unpassivated Ge(100) p(2×2) surface with buckled dimers, reaction NH3 → NH2* + H* (dissociative adsorption), 1.28 nm² slab cell / transition-state theory on RPBE//r²SCAN+rVV10 (remark: r2SCAN+rVV10 missed its lab check on barriers) / log k (base 10, s⁻¹) referenced to the adsorbed state, T = 400 °C 3.8
bare IrO2(110), etch step *OH + *OH → *O + H2O(g) (H2O forming from OH and a neighbouring OH; once the site has reacted with 2 HCl), 1.20 nm² cell / transition-state theory on r²SCAN+rVV10 (remark: not checked against measurements; the initial surface may have a lower form; the products lie above the transition state) / log10(k [s⁻¹]) of the activated step at 25 °C -30.5 / log10(k [s⁻¹]) of the activated step at 250 °C -11.3 / log10(k [s⁻¹]) of the activated step at 600 °C -1.1
amorphous SiO2 with 4.1 × 10¹⁴ Si-CH3 groups/cm², etch step (*O)2Si(CH3)2 + H2O(g) → (*O)2Si(CH3)(OH) + CH4(g) (H2O replacing CH3), attack on the 1.85 Å bond of the Si with pre-reaction bonds to O (1.64, 1.65 Å) and C (1.84, 1.85 Å), in a cell of 1.45 nm² / transition-state theory on rev-vdW-DF2//r²SCAN+rVV10 (remark: r2SCAN+rVV10 missed its lab check on barriers; may include the release of crowding strain; one patch of a glass that a learned potential made; one site of one small amorphous model) / decadic logarithm of the barrier-crossing rate constant in s⁻¹ from the adsorbed state at 25 °C -24.0 / decadic logarithm of the barrier-crossing rate constant in s⁻¹ from the adsorbed state at 250 °C -9.0 / decadic logarithm of the barrier-crossing rate constant in s⁻¹ from the adsorbed state at 600 °C -1.0
β-Si3N4(0001) terminated with 6.0 NH2 and 6.0 NH groups per nm², reaction N-H* + Mg(EtCp)2 → N-Mg(EtCp)* + EtCpH (first ligand exchange), periodic cell with a 1.50 nm² cross section / transition-state theory on rev-vdW-DF2//r²SCAN+rVV10 (remark: r2SCAN+rVV10 missed its lab check on barriers) / decadic logarithm of the unimolecular rate constant (s⁻¹) for reaction of the adsorbed complex at 100 °C -2.3 / decadic logarithm of the unimolecular rate constant (s⁻¹) for reaction of the adsorbed complex at 200 °C 0.8 / decadic logarithm of the unimolecular rate constant (s⁻¹) for reaction of the adsorbed complex at 300 °C 2.9 / decadic logarithm of the unimolecular rate constant (s⁻¹) for reaction of the adsorbed complex at 400 °C 4.3